## monoclinic Rb2MoO2S2 (C2/c), (0 0 1) surface plane, d_slab = 4.2 Å
r2SCAN+SOC results
surface energy γ: 0.2 J/m^2